First-principles data

When LaSeH (space group P-6m2) (on the lattice of LuSeH) is calculated with r2SCAN, the calculated electronic band gap is 2.34 eV.
We ran LDA on cubic PdSe2 (space group No. 227) and found that its calculated electronic band gap is 0.00 eV. Experimentally, PdSe2 (distorted pyrite-type orthorhombic, Pbca) has a band gap of 0.4 eV.
We ran HSE06 on B11 TiAu (space group P4/nmm) (+2% biaxial strain in the (001) plane) and found that its calculated electronic band gap is 0.00 eV.
When rhombohedral Ge4Ni2Pt (space group No. 166) (+1.2% biaxial strain in the (0001) plane) is calculated with HSE06, the calculated electronic band gap is 0.00 eV.
When Pb2Zn3S5 (space group R3m) (at 6 GPa) is calculated with PBEsol, the calculated electronic band gap is 0.24 eV.
We ran PBEsol+D3(BJ) on Cs4ZnCdSb2H2 (space group Pm) and found that its calculated electronic band gap is 1.34 eV.
When hexagonal CaHMnP (space group No. 186) (on the lattice of CaCdPH) is calculated with HSE06 (remark: doubtful), the calculated electronic band gap is 1.04 eV.
We ran HSE06 on rhombohedral Cu3Se2Te2V (space group No. 160) and found that its calculated electronic band gap is 1.42 eV.
When Sn4Cd3PbSe2Te6 (space group Pm) (on the lattice of Sn4PbGe3Se2Te6) is calculated with HSE06, the calculated electronic band gap is 0.00 eV.
We ran r2SCAN on orthorhombic GeO4Sr2 (space group No. 70) (+0.8% uniaxial strain along [100]) and found that its calculated electronic band gap is 4.09 eV.
We ran r2SCAN+D3(BJ) on In2TeSe (space group P-6m2) (P-6m2 order with 33% unlike pairs) and found that its calculated electronic band gap is 0.41 eV.
We ran OFR2 on triclinic C3Se8 (space group No. 2) (at 1 GPa) and found that its calculated electronic band gap is 1.11 eV.
We ran WC on MgLa2HfO6 (space group R-3) and found that its calculated electronic band gap is 4.30 eV.
We ran HSE06 on tetragonal Al3NbRu2 (space group No. 123) and found that its calculated electronic band gap is 0.00 eV.
We ran HSE06 on monoclinic AgInSeTe (space group No. 10) (on the lattice of YAgTeSe) and found that its calculated electronic band gap is 0.00 eV.
We ran SCAN0 on triclinic Br2CuFeI2 (space group No. 1) (-1% biaxial strain in the (010) plane) and found that its calculated electronic band gap is 2.91 eV.
When tetragonal Ga2GeMn5 (space group No. 119) (+2% biaxial strain in the (001) plane) is calculated with HSE12s (remark: not the ground state), the calculated electronic band gap is 0.00 eV.
When CuNiAl12 (space group R-3) (-1.5% uniaxial strain along [11-20]) is calculated with r2SCAN, the calculated electronic band gap is 0.00 eV.
We ran GW (G0W0@r2SCAN) on Sn3SiS4Se4 (space group P2/m) (on the lattice of Sn3GeS4Se4) and found that its calculated electronic band gap is 1.58 eV.
We ran PBEsol on tetragonal Na4O5U (space group No. 87) (+1.5% uniaxial strain along [001]) and found that its calculated electronic band gap is 2.19 eV.
We ran HSE06 on orthorhombic LiPd3Sr3 (space group No. 63) (+3.6% shear strain between [010] and [100]) and found that its calculated electronic band gap is 0.00 eV.
We ran LMBJ on triclinic C7H9NO6S (space group No. 2) (at 0.5 GPa) and found that its calculated electronic band gap is 3.76 eV.
We ran HSE06 on V2Pt2S6TeSe (space group Cm) (on the lattice of Nb2Pt2S6TeSe) and found that its calculated electronic band gap is 0.00 eV.
When cubic Co2GeIn (space group No. 225) is calculated with HSE06, the calculated electronic band gap is 0.00 eV.
We ran HSE06+D3 on orthorhombic C6H18AlCl3N2 (space group No. 62) (+2% uniaxial strain along [100], other dimensions held) and found that its calculated electronic band gap is 7.32 eV.
When C6H9N5Pd (space group P-1) (at 4 GPa) is calculated with HSE06+D3(BJ), the calculated electronic band gap is 4.35 eV.
When triclinic C8H8O2Te2 (space group No. 2) (-1% biaxial strain in the (001) plane) is calculated with HSE06+D3, the calculated electronic band gap is 1.12 eV.
When B8P6SbAs (space group Amm2) (-3.6% uniaxial strain along [001], other dimensions held) is calculated with evGW0@PBEsol, the calculated electronic band gap is 1.10 eV.
We ran HISS on orthorhombic HfMnNSn (space group No. 63) and found that its calculated electronic band gap is 0.00 eV.
We ran HSE06+D3(BJ) on tetragonal O2Se (space group No. 135) (-3.6% uniaxial strain along [100]) and found that its calculated electronic band gap is 4.93 eV.
When trigonal AuNi7Sn8 (space group No. 164) is calculated with LDA, the calculated electronic band gap is 0.00 eV.
When Ba4Mg3Cd (space group P4/mmm) is calculated with HSE06, the calculated electronic band gap is 0.00 eV.